r2SCAN run on Br4FeMn, sheet, uniaxial strain of +1% in the sheet plane, transverse to the shortest primitive vector (remark: doubtful: the run may have ended in a false, metastable or unconverged electronic or spin state) finished: density of states at the Fermi level = 0.923 states/eV per atom, spin polarisation near the Fermi level = -100 %, largest spin moment on one atom = 4.463 μB
PBE run on TlGaNP (space group R3m), at 3 GPa finished: density of states at the Fermi level = 0.384 states/eV per atom
r2SCAN run on gamma-nickel finished: density of states at the Fermi level = 1.194 states/eV per atom, mean Fermi velocity = 3.685 10⁵ m/s, spin polarisation near the Fermi level = -76.87 %, shear modulus (Hill average) = 110.4 GPa, Young's modulus (Hill average) = 283.9 GPa, elastic constant C11 = 314.0 GPa [measured: shear modulus = 76 GPa (fcc), Young's modulus = 214 GPa (fcc), C11 = 250.8 GPa (single crystal, 298 K)]
PBE run on Heusler InMgNi2 (space group Fm-3m), (001) in-plane biaxial strain of -1.5% finished: density of states at the Fermi level = 0.610 states/eV per atom, mean Fermi velocity = 5.795 10⁵ m/s, energy relative to the unstrained cell = 1.241 meV/atom, mean in-plane stress, positive in tension = -0.925 GPa
r2SCAN run on rock-salt VC (space group Fm-3m) finished: density of states at the Fermi level = 0.544 states/eV per atom, mean Fermi velocity = 4.863 10⁵ m/s
PBEsol run on N2NbTa (space group P-6m2), at 12 gigapascals finished: density of states at the Fermi level = 0.178 states/eV per atom, mean Fermi velocity = 4.910 10⁵ m/s
vdW-DF-cx run on titanium mononitride (TiN) (space group P63/mmc) finished: density of states at the Fermi level = 0.575 states/eV per atom
LDA run on CoNiPt2Si4 (space group Pm), using the Pt2PdNiSi4 cell parameters finished: density of states at the Fermi level = 0.319 states/eV per atom